Calculated properties

[r2SCAN] titanium niobium antimonide (Ti5NbSb2) [No. 115]: EFG V_zz (Nb) = 2.88 ×10²¹ V/m², Nb quadrupolar asymmetry parameter η_Q = 0.00, absolute value of eQV_zz/h at the niobium nucleus = 22.3 MHz, highest zero-field quadrupole resonance frequency of the Nb nuclei = 3.72 MHz, EFG V_zz (Sb) = 0.71 ×10²¹ V/m², Sb quadrupolar asymmetry parameter η_Q = 0.89